DFT results

Si0.5Ge0.5(100)-(2×1), with one Cl on each dimer atom, etch step (*Ge)(*GeCl)(*Si)SiCl + H(g) → Si-H-Ge, with the radical bridging the two atoms whose bond has parted (H• breaking the Si-Ge back bond, from the Si side), 1.22 nm² cell / r2SCAN+rVV10 (remark: one random arrangement of the alloy) / ZPVE correction to the adsorption energy before reaction: 0.03 eV